{"formula": "titanium disilicide (TiSi2)", "sg": "Fddd", "case": "one B atom captured by the Si monovacancy, B coordinated by 3 Si and 3 Ti", "xc": "r²SCAN+rVV10 on rescaled r²SCAN geometries", "remark": "not checked against measurements", "binding energy of interstitial B to the vacancy (positive if they attract, without zero-point energy) [eV]": 1.34, "binding energy of interstitial B to the vacancy (positive if they attract, with zero-point energy from r2SCAN) [eV]": 1.35}